The (11-20) face of rhombohedral Al₄NP₃ (R3m) (9.2-Å-thick slab) was studied in BEEF-vdW, where its calculated E_gap equals 1.28 eV.
Within DFT-LDA, a neutral B vacancy in CaPt2B2C (I4/mmm) (30-atom cell) is found to have an electronic DOS in a window of about ±0.4 eV centered on the Fermi energy of 0.227 states/eV per atom.
orthorhombic Ga₄Pd₄Y₃ (Immm) was studied in PET-MAD-S 1.6 (machine-learned potential), where its bulk modulus B0 equals 101 GPa.
The (10-10) face of hexagonal SnY₂C (P6₃/mmc) (15.5-Å-thick slab) was studied in HSE06 hybrid DFT, where its electronic DOS in a window of about ±0.2 eV centered on the Fermi energy equals 0.278 states/eV per atom.
A substitutional Ag impurity at the Mg site (next to 1 Bi, 1 In and 10 Mg) in hexagonal BiInMg₁₄ (P-6m2) (1 out of 42) was studied in r2SCAN meta-GGA, where its ΔE_sub equals -0.21 eV.
Within DFT (PBEsol), the (100) face of tetragonal Pt₂Rh₅ (I4/mmm) (5.4-Å-thick slab) (remark: doubtful: the cells may differ in a second way, such as a distortion that only some of them made, so their differences needn't come from the stated change) is found to have an electronic DOS in a window of about ±0.2 eV centered on the Fermi energy of 1.929 states/eV per atom.
Within HISS, tetragonal Zn₄YSr₃ (P4/mmm) is found to have an electronic DOS in a window of about ±0.2 eV centered on the Fermi energy of 0.592 states/eV per atom.
The (110) face of monoclinic Sn₄AuSb₂ (C2/m) (7.9-Å-thick slab) was studied in v2-sregTM, where its calculated E_gap equals 0.00 eV.
monoclinic Pd₂V (C2/m) was studied in DFT (PBEsol) (remark: doubtful: it relaxed to a cell whose proportions differ from the given one's by over 8%), where its calculated E_gap equals 0.00 eV.
Within r2SCAN meta-GGA, the (100) face of tetragonal NbK₂FrO₄ (I-42m) (9.7-Å-thick slab) is found to have an E_surf of 0.41 J/m2.
Within DFT (PBEsol), the (110) face of tetragonal In₈CuAgNi₂ (P422) (9.3-Å-thick slab) is found to have a workfunction of 4.47 eV.
tetragonal Pd₅TiZr₂ (I4/mmm) was studied in DFT (PBEsol), where its cell volume per atom equals 16.4 Å³/atom.
A substitutional Cu impurity at the Zn site in spinel ZnSc₂O₄ (1 out of 4) was studied in HSE06 hybrid DFT, where its calculated ε(lowest unoccupied) − ε(highest occupied) equals 2.642 eV, its total spin magnetic moment of the cell equals 1 μ_B and its maximum site-projected spin moment equals 0.829 μ_B.
The (100) face of tetragonal Au₄LaBa (I-4m2) (8.4-Å-thick slab) was studied in MS1 (remark: doubtful: it includes the strain energy of another functional's geometry), where its E_surf equals 0.75 J/m2.
Ag2HgSnS2Se2 (P1) was studied in WC (remark: doubtful: it includes the strain energy of another functional's geometry), where its E_form equals -0.19 eV per atom.
Ba2OsRhO6 (R-3) was studied in DFT (PBEsol), where its net magnetic moment μ equals 0.26 Bohr magnetons per atom.